Computed values

compound, space group, case, functional, remark, result
*CH2CH(CH2)O + *O → *CH2CH(CH)O + *OH on Ir(111), -, -, harmonic transition-state theory on RPBE//rev-vdW-DF2, -, "log10 of the forward rate constant in s⁻¹ at 200 °C, per site at unit coverages 0.1; log10 of the forward rate constant in s⁻¹ at 300 °C, per site at unit coverages 2.4; log10 of the forward rate constant in s⁻¹ at 400 °C, per site at unit coverages 4.0; log10 kb (s⁻¹ per site, unit coverages) at 300 °C 7.8"
CHOH(ads) → HCO(ads) + H(ads) on the Cu(111) surface, -, -, harmonic transition-state theory on optB88-vdW//rev-vdW-DF2, the same calculation in rev-vdW-DF2 missed its lab check on barriers, "log10 of the forward rate constant in s⁻¹ at 200 °C 7.8; log10 of the forward rate constant in s⁻¹ at 300 °C 8.7; log10 of the forward rate constant in s⁻¹ at 400 °C 9.4; log10 kb (s⁻¹ per site, unit coverages) at 300 °C 5.8"
KRh2As2, I4/mmm, at the r2SCAN equilibrium geometry, HSE06 + Boltzmann transport with a constant mean free path, not checked against measurements, "relative resistivity change in a transverse magnetic field (orbital effect, averaged over three axes, B times mean free path of 100 T nm) 0.99 %; relative resistivity change in a transverse magnetic field (orbital effect, averaged over three axes, B times mean free path of 1000 T nm) 38 %; orbital magnetoresistance with field parallel to current (average of three axes, B times mean free path = 100 T nm) 0.18 %; orbital magnetoresistance with field parallel to current (average of three axes, B times mean free path = 1000 T nm) 8.0 %"
"In and Y co-doped wurtzite AlN (8.33% and 8.33% of cation sites, respectively)", -, "zero pressure, one Al40In4Y4N48 SQS", DFT-HSE06, -, piezoelectrically stiffened longitudinal sound velocity along the c axis 9.43 km s⁻¹